Calculated properties

When the gas-phase dissociative ionization e⁻ + Hf(MeCp)(NMe2)3 → Hf(MeCp)(NMe2)2 + NMe2⁺ (rearranged) + 2 e⁻ is calculated with PBE0-D3(BJ)//ωB97X-D3(BJ) (remark: not checked against measurements), the thermochemical threshold energy at 0 K is 9.62 eV.
We ran r2SCAN-D4//ωB97X-D3(BJ) on the gas-phase dissociative ionization e⁻ + WCl5(NHtBu) → WCl5 + NHtBu⁺ (rearranged) + 2 e⁻ (remark: not checked against measurements) and found that its thermochemical threshold energy at 0 K is 7.28 eV.
When the gas-phase dissociative ionization e⁻ + Fe(CO)4(NMe3) → Fe(CO)3(NMe3) + CO⁺ + 2 e⁻ is calculated with r2SCAN-D4//ωB97X-D3(BJ) (remark: not checked against measurements; the double hybrid and the other functionals disagree), the thermochemical threshold energy at 0 K is 15.29 eV.
When the gas-phase dissociative ionization e⁻ + LaCl2(NiPr2) → LaCl(NiPr2) + Cl⁺ + 2 e⁻ is calculated with r2SCAN-D4//ωB97X-D3(BJ) (remark: not checked against measurements), the thermochemical threshold energy at 0 K is 18.31 eV.
We ran PBE0-D3(BJ)//ωB97X-D3(BJ) on the gas-phase dissociative electron attachment e⁻ + MgH(NEt2) → MgH⁻ + NEt2 (remark: not checked against measurements) and found that its thermochemical threshold energy at 0 K is 2.07 eV.
We ran r2SCAN-D4//ωB97X-D3(BJ) on the gas-phase dissociative ionization e⁻ + ZrPh(OMe)3 → ZrPh(OMe)2⁺ (rearranged) + OCH3 + 2 e⁻ (remark: not checked against measurements) and found that its thermochemical threshold energy at 0 K is 10.38 eV.
We ran B2GP-PLYP-D3(BJ)//ωB97X-D3(BJ) on the gas-phase DEA channel ScCl<sub>3</sub>(thf) + e⁻ → ScCl<sub>2</sub>(thf)⁻ (weakly bound fragment complex) + Cl (thf: tetrahydrofuran) (remark: not checked against measurements; another form is lower in this method) and found that its thermochemical threshold energy at 0 K is 5.45 eV.
When the gas-phase ion-pair formation e⁻ + Ti(OMe)4(AsH3) → Ti(OMe)3(AsH3)⁺ + OCH3⁻ + e⁻ is calculated with r2SCAN-D4//ωB97X-D3(BJ) (remark: not checked against measurements), the thermochemical threshold energy at 0 K is 7.77 eV.
We ran B2GP-PLYP-D3(BJ)//ωB97X-D3(BJ) on the gas-phase dissociative ionization e⁻ + GeCl3(hfac) → GeCl3⁺ + hfac + 2 e⁻ (hfac: hexafluoroacetylacetonato) (remark: not checked against measurements) and found that its thermochemical threshold energy at 0 K is 11.65 eV.
When the gas-phase dissociative ionization e⁻ + InBr3(OMe2) → InBr3 + Me2O⁺ + 2 e⁻ is calculated with CCSD(T)//ωB97X-D3(BJ) (remark: not checked against measurements), the thermochemical threshold energy at 0 K is 10.94 eV.
We ran B2GP-PLYP-D3(BJ)//ωB97X-D3(BJ) on the gas-phase dissociative ionization e⁻ + SbCl2(NEt2) → SbCl(NEt2)⁺ + Cl + 2 e⁻ (remark: not checked against measurements) and found that its thermochemical threshold energy at 0 K is 9.99 eV.
We ran ωB97M-V//ωB97X-D3(BJ) on the gas-phase dissociative ionization e⁻ + TeH(OtBu) → TeH⁺ + OtBu + 2 e⁻ (remark: not checked against measurements) and found that its thermochemical threshold energy at 0 K is 11.10 eV.